DFT results

A Zn atom (bonded to 2 C, and to O and Zn of the surface) of intact adsorbed ZnEt2 on clean amorphous InGaZnO4 surface (adsorption density 0.86 nm⁻²) was studied in PBEsol ΔSCF on r2SCAN+rVV10 geometries (remark: its lab check passed, but had no case like this; one small patch, and a learned potential made the glass; at best metastable, as a reacted form is lower), where its Zn 2p3/2 BE shift from the substrate signal equals 0.82 eV.